DFT results

Compound & Space group & System & Functional & net magnetic moment μ [Bohr magnetons per atom] & expt. \\
\hline
monoclinic Rb$_{6}$MnFeO$_{5}$ & Cm & - & r2SCAN & 0.1 & - \\
monoclinic CdMn$_{2}$ZnTe$_{4}$ & Cm & biaxially strained by -2% in the (001) plane & PBEsol & 1.2 & - \\
trigonal VSn$_{2}$S$_{6}$ & P$\bar{3}$m1 & uniaxial strain ε = +1.5% along [0001] & r²SCAN+rVV10 & 0.1 & - \\
rhombohedral Ca$_{7}$MnRh$_{2}$O$_{12}$ & R32 & - & PBE+U & 0.1 & - \\
hexagonal SbVS$_{4}$ & P6$_{3}$/mmc & lattice parameters set to SbVSe$_{4}$ values & PBE+D3(BJ) & 0.2 & - \\
monoclinic MoSnPt$_{2}$S$_{8}$ & C2/m & - & PBE & 0.2 & - \\
CsCl-type TiCu & - & lattice parameters set to TiRu values & PBEsol & 0.4 & - \\
hexagonal MnBi (manganese bismuth) & P6$_{3}$/mmc & at 6 GPa & LDA & 1.2 & MnBi (NiAs type, low-temperature phase, P63/mmc) at ambient pressure: saturation moment per atom 1.92 μB \\